Crystal	System	Method	Remark	Result
Al1 N1	complex of Mg at the Al position and a N monovacancy, charge -1, spin 1/2, about Cs symmetry, nucleus: Al with 3 N at 1.90 to 1.94 Å, 3.12 Å from the atom with the most spin, mean of 2 alike	PBEsol on HSE06 geometries	-	aluminum-27 nuclear quadrupole coupling eQV_zz/h 5.29 MHz; spin-up minus spin-down electron count in the atom's Voronoi cell 0.130 electrons
β-Si3N4(0001) with 6.0 NH2 and 6.0 NH per nm²	N atom (in C2H10N3Si; bonded to H, N and Si) of the adsorbed product of the step N-SiH(NMe2)2* + N2H4 → N-SiH(NMe2)(NHNH2)* + HNMe2 (earlier: SiH(NMe2)3 binds at N-H and loses NMe2 as HNMe2), coverage 0.67 per nm²	HSE06 ΔSCF on r2SCAN+rVV10 geometries	not checked against measurements; the product may have lower forms	chemical shift ΔE_b of the nitrogen 1s binding energy relative to nitrogen bonded to 2 hydrogen atoms and to nitrogen in N₂H₄ vapour -2.77 eV
In dangling bond (backed by two P and one O) with Si in place of the In near the interface of Al2O3 on In-terminated InP(001)	0.4 Å below interface 1 on the InP side, top Al₂O₃/cation-terminated InP(001) interface	hybrid DFT (HSE06)	one site in one model; one charge is only metastable; a nearby site is lower; a lower state of another sort isn't counted; this method missed its lab check	thermodynamic charge transition level ε(0/-1) referenced to the InP valence band maximum 2.92 eV
Si(100)-(2×1), with one NH2 and one H on each dimer, and every NH2 on the same side of the row	band of the skeletal bend at N bonded to two C and Hf (mixed with the skeletal bend at Hf bonded to five N; 3 modes per cell) at the reacting site after the step N-H* + Hf(NEtMe)4 → N-Hf(NEtMe)3* + HNEtMe, 1.2 nm² cell	rev-vdW-DF2	not checked against measurements; the product may have lower forms	surface-normal component of the infrared intensity per cell 14 km/mol